DFT results

When an N atom (in C9H24HfN3; bonded to 2 C and Hf, and to Si of the surface; N-C 1.50 to 1.51 Å, N-Hf 2.21 Å, N-surface Si 1.96 Å) of the adsorbed product of the step Hf(NEtMe)4 → Hf(NEtMe)3* + NEtMe* on bare β-Si3N4(0001) (coverage 0.67 per nm²) is calculated with r2SCAN on r2SCAN+rVV10 geometries (remark: the surface is metastable, as it has a lower form; the product may have lower forms), the Bader charge of N (ground state) is -1.43 e, the Bader charge of N (with the core hole, counting its charge) is -1.29 e and the adsorbate's gain of Bader electrons with the core hole (which overstates the charge transfer) is 0.23.